First-principles data

Task: estimate the binary-encounter-Bethe (BEB) theory on G0W0 levels//ωB97X-D3(BJ) result for gaseous Sn(CH2tBu)Cl3 (name: trichloro(neopentyl)tin) (remark: not checked against measurements).
Answer: total electron-impact ionization cross section at 100 eV 26.6 Å², total electron-impact ionization cross section at 200 eV 20.6 Å², total electron-impact ionization cross section at 500 eV 11.8 Å² and total electron-impact ionization cross section at 1000 eV 7.07 Å²

Q: What does binary-encounter-Bethe (BEB) theory on G0W0 levels//ωB97X-D3(BJ) give for gaseous Ge2H6 (name: digermane) (remark: not checked against measurements)?
A: The total electron-impact ionization cross section at 100 eV is 8.94 Å², the total electron-impact ionization cross section at 200 eV is 6.48 Å², the total electron-impact ionization cross section at 500 eV is 3.53 Å² and the total electron-impact ionization cross section at 1000 eV is 2.08 Å².

Task: estimate the binary-encounter-Bethe (BEB) theory on G0W0 levels//ωB97X-D3(BJ) result for gaseous SiH3(OSiMe3) (name: (trimethylsiloxy)silane) (remark: not checked against measurements).
Answer: total electron-impact ionization cross section at 100 eV 17.8 Å², total electron-impact ionization cross section at 200 eV 13.9 Å², total electron-impact ionization cross section at 500 eV 8.03 Å² and total electron-impact ionization cross section at 1000 eV 4.83 Å²

Q: What does binary-encounter-Bethe (BEB) theory on G0W0 levels//ωB97X-D3(BJ) give for gaseous CH3OO (name: methylperoxyl radical) (remark: not checked against measurements)?
A: The total electron-impact ionization cross section at 100 eV is 6.06 Å², the total electron-impact ionization cross section at 200 eV is 5.17 Å², the total electron-impact ionization cross section at 500 eV is 3.21 Å² and the total electron-impact ionization cross section at 1000 eV is 1.99 Å².

Q: What does binary-encounter-Bethe (BEB) theory on G0W0 levels//ωB97X-D3(BJ) give for gaseous PH3 (name: phosphine) (remark: not checked against measurements)?
A: The total electron-impact ionization cross section at 100 eV is 4.65 Å², the total electron-impact ionization cross section at 200 eV is 3.42 Å², the total electron-impact ionization cross section at 500 eV is 1.89 Å² and the total electron-impact ionization cross section at 1000 eV is 1.12 Å².

Task: estimate the binary-encounter-Bethe (BEB) theory on G0W0 levels//ωB97X-D3(BJ) result for gaseous SnH3(vinyl) (name: trihydrido(vinyl)tin) (remark: not checked against measurements).
Answer: total electron-impact ionization cross section at 100 eV 9.90 Å², total electron-impact ionization cross section at 200 eV 7.45 Å², total electron-impact ionization cross section at 500 eV 4.19 Å² and total electron-impact ionization cross section at 1000 eV 2.50 Å²

Q: What does binary-encounter-Bethe (BEB) theory on G0W0 levels//ωB97X-D3(BJ) give for gaseous NbCl5(NMe3) (name: pentachloro(trimethylamine)niobium) (remark: not checked against measurements)?
A: The total electron-impact ionization cross section at 100 eV is 32.2 Å², the total electron-impact ionization cross section at 200 eV is 25.1 Å², the total electron-impact ionization cross section at 500 eV is 14.5 Å² and the total electron-impact ionization cross section at 1000 eV is 8.69 Å².

Q: What does binary-encounter-Bethe (BEB) theory on G0W0 levels//ωB97X-D3(BJ) give for gaseous BH2(NHtBu) (name: (tert-butylamino)borane) (remark: not checked against measurements)?
A: The total electron-impact ionization cross section at 100 eV is 16.0 Å², the total electron-impact ionization cross section at 200 eV is 12.6 Å², the total electron-impact ionization cross section at 500 eV is 7.36 Å² and the total electron-impact ionization cross section at 1000 eV is 4.45 Å².

Task: estimate the binary-encounter-Bethe (BEB) theory on G0W0 levels//ωB97X-D3(BJ) result for gaseous NH2OH (name: hydroxylamine) (remark: not checked against measurements).
Answer: total electron-impact ionization cross section at 100 eV 4.83 Å², total electron-impact ionization cross section at 200 eV 4.07 Å², total electron-impact ionization cross section at 500 eV 2.50 Å² and total electron-impact ionization cross section at 1000 eV 1.54 Å²

Q: What does binary-encounter-Bethe (BEB) theory on G0W0 levels//ωB97X-D3(BJ) give for gaseous AsClBr2 (name: dibromochloroarsine) (remark: not checked against measurements)?
A: The total electron-impact ionization cross section at 100 eV is 14.6 Å², the total electron-impact ionization cross section at 200 eV is 10.9 Å², the total electron-impact ionization cross section at 500 eV is 6.05 Å² and the total electron-impact ionization cross section at 1000 eV is 3.59 Å².

Q: What does binary-encounter-Bethe (BEB) theory on G0W0 levels//ωB97X-D3(BJ) give for gaseous CHF2 (name: difluoromethyl radical) (remark: not checked against measurements)?
A: The total electron-impact ionization cross section at 100 eV is 4.45 Å², the total electron-impact ionization cross section at 200 eV is 4.04 Å², the total electron-impact ionization cross section at 500 eV is 2.65 Å² and the total electron-impact ionization cross section at 1000 eV is 1.68 Å².

Q: What does binary-encounter-Bethe (BEB) theory on G0W0 levels//ωB97X-D3(BJ) give for gaseous GeH3(NCO) (name: (isocyanato)germane) (remark: not checked against measurements)?
A: The total electron-impact ionization cross section at 100 eV is 8.79 Å², the total electron-impact ionization cross section at 200 eV is 7.08 Å², the total electron-impact ionization cross section at 500 eV is 4.21 Å² and the total electron-impact ionization cross section at 1000 eV is 2.56 Å².

Q: What does binary-encounter-Bethe (BEB) theory on G0W0 levels//ωB97X-D3(BJ) give for gaseous ZnCl2(py) (name: dichloro(pyridine)zinc) (remark: not checked against measurements)?
A: The total electron-impact ionization cross section at 100 eV is 21.5 Å², the total electron-impact ionization cross section at 200 eV is 17.6 Å², the total electron-impact ionization cross section at 500 eV is 10.7 Å² and the total electron-impact ionization cross section at 1000 eV is 6.67 Å².

Q: What does binary-encounter-Bethe (BEB) theory on G0W0 levels//ωB97X-D3(BJ) give for gaseous WSCl4 (name: tetrachlorosulfidotungsten) (remark: not checked against measurements)?
A: The total electron-impact ionization cross section at 100 eV is 21.0 Å², the total electron-impact ionization cross section at 200 eV is 16.2 Å², the total electron-impact ionization cross section at 500 eV is 9.23 Å² and the total electron-impact ionization cross section at 1000 eV is 5.53 Å².

Q: What does binary-encounter-Bethe (BEB) theory on G0W0 levels//ωB97X-D3(BJ) give for gaseous Sn(GeH3)Cl3 (name: trichloro(germyl)tin) (remark: not checked against measurements)?
A: The total electron-impact ionization cross section at 100 eV is 17.3 Å², the total electron-impact ionization cross section at 200 eV is 13.0 Å², the total electron-impact ionization cross section at 500 eV is 7.27 Å² and the total electron-impact ionization cross section at 1000 eV is 4.31 Å².

Q: What does binary-encounter-Bethe (BEB) theory on Hartree-Fock orbitals with an ωB97M-V threshold give for gaseous LaCl3(CO) (name: carbonyltrichlorolanthanum) (remark: not checked against measurements)?
A: The total electron-impact ionization cross section at 100 eV is 16.3 Å², the total electron-impact ionization cross section at 200 eV is 12.8 Å², the total electron-impact ionization cross section at 500 eV is 7.42 Å² and the total electron-impact ionization cross section at 1000 eV is 4.48 Å².

Q: What does binary-encounter-Bethe (BEB) theory on G0W0 levels//ωB97X-D3(BJ) give for gaseous BeI2 (name: beryllium diiodide) (remark: not checked against measurements)?
A: The total electron-impact ionization cross section at 100 eV is 11.2 Å², the total electron-impact ionization cross section at 200 eV is 8.00 Å², the total electron-impact ionization cross section at 500 eV is 4.35 Å² and the total electron-impact ionization cross section at 1000 eV is 2.55 Å².

Q: What does binary-encounter-Bethe (BEB) theory on G0W0 levels//ωB97X-D3(BJ) give for gaseous InHMeCl (name: chlorohydrido(methyl)indium) (remark: not checked against measurements)?
A: The total electron-impact ionization cross section at 100 eV is 11.1 Å², the total electron-impact ionization cross section at 200 eV is 8.88 Å², the total electron-impact ionization cross section at 500 eV is 5.30 Å² and the total electron-impact ionization cross section at 1000 eV is 3.25 Å².

Q: What does binary-encounter-Bethe (BEB) theory on G0W0 levels//ωB97X-D3(BJ) give for gaseous Ni(OH)2 (name: dihydroxonickel) (remark: not checked against measurements)?
A: The total electron-impact ionization cross section at 100 eV is 7.74 Å², the total electron-impact ionization cross section at 200 eV is 7.04 Å², the total electron-impact ionization cross section at 500 eV is 4.76 Å² and the total electron-impact ionization cross section at 1000 eV is 3.08 Å².

Task: estimate the binary-encounter-Bethe (BEB) theory on G0W0 levels//ωB97X-D3(BJ) result for gaseous CrO2(OH) (name: hydroxodioxochromium) (remark: not checked against measurements).
Answer: total electron-impact ionization cross section at 100 eV 8.36 Å², total electron-impact ionization cross section at 200 eV 7.40 Å², total electron-impact ionization cross section at 500 eV 4.77 Å² and total electron-impact ionization cross section at 1000 eV 3.01 Å²

Q: What does binary-encounter-Bethe (BEB) theory on G0W0 levels//ωB97X-D3(BJ) give for gaseous InCl(OH)2 (name: chlorodihydroxoindium) (remark: not checked against measurements)?
A: The total electron-impact ionization cross section at 100 eV is 11.2 Å², the total electron-impact ionization cross section at 200 eV is 9.45 Å², the total electron-impact ionization cross section at 500 eV is 5.88 Å² and the total electron-impact ionization cross section at 1000 eV is 3.66 Å².

Task: estimate the binary-encounter-Bethe (BEB) theory on G0W0 levels//ωB97X-D3(BJ) result for gaseous YCl2(OEt) (name: dichloro(ethoxo)yttrium) (remark: not checked against measurements).
Answer: total electron-impact ionization cross section at 100 eV 18.3 Å², total electron-impact ionization cross section at 200 eV 14.4 Å², total electron-impact ionization cross section at 500 eV 8.41 Å² and total electron-impact ionization cross section at 1000 eV 5.08 Å²